Simulation summary

Task: estimate the r²SCAN result for GeSiO4 [P-421m, no. 113].
Answer: direction-averaged hole mass mh (harmonic mean) 1.287 m0

Task: estimate the rVV10 result for C5H8S3 [C2/c, no. 15].
Answer: direction-averaged hole mass mh (harmonic mean) 2.614 m0, VRH shear modulus G 4.22 GPa, VRH-averaged elastic modulus E 11.30 GPa and polycrystalline Poisson's ratio ν (Hill average) 0.340

Task: estimate the GAM result for MgZn4SSe4 [I-4m2].
Answer: direction-averaged hole mass mh (harmonic mean) 0.352 m0

Q: What does HSE06 give for V2LiNaSe3S [C2/m, no. 12] (under biaxial strain of +3% in the (001) plane, other dimensions fixed) (remark: doubtful)?
A: The direction-averaged hole mass mh (harmonic mean) is 1.228 m0.

Task: estimate the r²SCAN result for K4Na2AsBi [P-6m2, no. 187].
Answer: direction-averaged hole mass mh (harmonic mean) 0.438 m0, VRH shear modulus G 10.27 GPa, VRH-averaged elastic modulus E 25.37 GPa, C11 32.95 GPa and C12 10.49 GPa

Q: What does TASK give for ZnSiPAs [Cc, no. 9]?
A: The direction-averaged hole mass mh (harmonic mean) is 0.256 m0.

Q: What does r²SCAN give for Al2In3B3P8 [P222, no. 16]?
A: The direction-averaged hole mass mh (harmonic mean) is 0.261 m0.

Task: estimate the OFR2 result for rocksaline WMgN2.
Answer: direction-averaged hole mass mh (harmonic mean) 0.380 m0

Task: estimate the r2SCAN+D3(BJ) result for C6H4N2Se [P21/c, no. 14] (under an applied pressure of 1.5 GPa) (remark: doubtful: two programs disagree under rVV10).
Answer: direction-averaged hole mass mh (harmonic mean) 5.322 m0

Q: What does GLLB-SC give for LN-type zinc metastannate (remark: doubtful)?
A: The direction-averaged hole mass mh (harmonic mean) is 2.405 m0.

Task: estimate the r2SCAN+D3(BJ) result for Nb2La2BaO9 [I4/mmm, no. 139] (remark: doubtful).
Answer: direction-averaged hole mass mh (harmonic mean) 2.271 m0

Q: What does r²SCAN give for Hf3Sr4O10 [I4/mmm, no. 139] (under an applied pressure of 5 GPa)?
A: The direction-averaged hole mass mh (harmonic mean) is 1.345 m0.

Q: What does mTASK give for C3H12AlN [R3m, no. 160] (remark: doubtful)?
A: The direction-averaged hole mass mh (harmonic mean) is 4.255 m0.

Q: What does r²SCAN give for CdZn2Sn3S3Se3 [Cm, no. 8]?
A: The direction-averaged hole mass mh (harmonic mean) is 0.489 m0.

Q: What does SCAN+rVV10 give for Mg3Be2Se2Te3 [R3m, no. 160] (ε_biax = +2% in the (0001) plane)?
A: The direction-averaged hole mass mh (harmonic mean) is 0.490 m0, the strain energy is 5.660 meV per atom and the half-trace of the in-plane stress tensor (compression negative) is 1.683 GPa.

Task: estimate the GFN1-xTB (tight binding) result for titania(B) [C2/m, no. 12] ([100] axis strained uniaxially by -1%) (remark: doubtful).
Answer: direction-averaged hole mass mh (harmonic mean) 3.027 m0
Measurements on unstrained TiO2 (anatase, I41/amd) find a hole mass of 0.8 m_e.